DFT results

crystal & symmetry & system & functional & result \\
\hline
AsOF & P21 & neutral H interstitial, 36-atom cell & rVV10 & maximum host-atom displacement 0.961 angstrom \\
monoclinic Hf3ZrSeTe7 & Cm & 2D sheet, 1 layer thick & vdW-DF & work function Φ 4.74 eV \\
SrBiAs & C2/c & Ba substituting for Sr, 1 in 10 & DFT (PBEsol) & substitution energy E_sub -0.13 eV \\
SrGaP & Pnma & (100) surface, 10.8 Å film & r2SCAN+rVV10 & surface energy per unit area 1.13 J/m2 \\